Crystal  Space group  Case  Method  Remark  Result
tetragonal lead(II) titanate  #99  -  HSE03  -  calculated Eg^dir 3.293 eV
WMo₃Te₈  #25  +1% uniaxial strain along [100]  rev-vdW-DF2  -  unit-cell parameter a 3.570 Å; cell parameter along the b axis 14.04 Å; c-axis length 6.110 Å; ρ_calc 8.090 g/cm³; average nearest-neighbour interatomic distance 2.730 Å; distance from tellurium to the closest atom in its first coordination shell 2.729 Å
Sn₂Ge₂SeTe₃  #8  -0.75% uniaxial strain along [001]  r²SCAN  doubtful  effective mass of electrons 0.25 m₀
WMoS4  -  sheet  HSE06@PBE  -  electron affinity χ 3.6 eV